{"formula": "Y,W-codoped polar orthorhombic Hf0.5Zr0.5O2 (Pca2₁) with 6.25% Y and 3.12% W on the cation sites", "case": "fully relaxed, one Zr15Hf14Y2WO64 special quasirandom structure (SQS), single-domain, x_1 along the long axis and x_3 along P, with P referenced to fluorite", "xc": "HSE06", "remark": "not checked against measurements", "piezoelectric constant e33 [C/m²]": -1.43, "piezoelectric constant e31 [C/m²]": -2.27, "piezoelectric constant e32 [C/m²]": -1.69, "piezoelectric constant e15 [C/m²]": -0.35, "piezoelectric constant e24 [C/m²]": 0.56}
{"formula": "Sr and Hf co-doped wurtzite AlN (12.5% and 12.5% of cation sites, respectively)", "case": "σ = 0, monodomain, single SQS configuration, Al36Sr6Hf6N48", "xc": "LDA", "remark": "not checked against measurements", "piezoelectric constant e33 [C/m²]": 1.53, "piezoelectric constant e31 [C/m²]": -0.64, "piezoelectric constant e15 [C/m²]": -0.37, "piezoelectric constant e31,f of a clamped film [C/m²]": -1.32}